| compound | space group | case | theory | remark | result |
|---|---|---|---|---|---|
| hexagonal Ga2InP3 | P6_3mc | neutral P vacancy (next to 1 Ga and 3 In), calculated in a cell of 36 atoms | r2SCAN | - | net spin magnetisation per cell 1 Bohr magnetons; max. atomic spin moment m_s 0.153 Bohr magnetons |
| demicheleite-(Br) (bismuth sulfobromide) | Pnma | Ge dopant on a Bi site, 1 out of 8 | r²SCAN+D3(BJ) | - | net spin magnetisation per cell 0.999 Bohr magnetons; max. atomic spin moment m_s 0.276 Bohr magnetons |
| triclinic ordered Sb2S2.5Se0.5 | P1 | Ti dopant on a Sb site (site 2 of 4), 1 out of 12 | LDA | doubtful | net spin magnetisation per cell 0.000 Bohr magnetons; max. atomic spin moment m_s 0.000 Bohr magnetons |
| ZrO2 | Pbcn | neutral Zr interstitial, 24-atom cell | r²SCAN+rVV10 | - | net spin magnetisation per cell 2 Bohr magnetons; max. atomic spin moment m_s 0.653 Bohr magnetons |
| triclinic SSe5Zn6 | P1 | neutral Zn vacancy (site 4 of 6), calculated in a cell of 24 atoms | mBJ | doubtful: the moment doesn't fit the electron count, so bands are partly filled on this k-mesh | net spin magnetisation per cell 1.694 Bohr magnetons; max. atomic spin moment m_s 0.304 Bohr magnetons |
| orthorhombic Ba3O9SnTi2 | Cmm2 | neutral Ba vacancy (site 2 of 2), calculated in a cell of 30 atoms | PBE | doubtful | net spin magnetisation per cell 0.004 Bohr magnetons |
| trigonal ordered W0.5Mo0.5Te2 | P-3m1 | Bi dopant on a Mo site, 25% Bi-doped | r2SCAN | doubtful | net spin magnetisation per cell 0.126 Bohr magnetons; max. atomic spin moment m_s 0.038 Bohr magnetons |
| tetragonal ordered CdS0.5Se0.5 | P-4m2 | neutral Cd vacancy, calculated in a cell of 32 atoms | optB86b-vdW | doubtful: the moment doesn't fit the electron count, so bands are partly filled on this k-mesh | net spin magnetisation per cell 0.878 Bohr magnetons; max. atomic spin moment m_s 0.130 Bohr magnetons |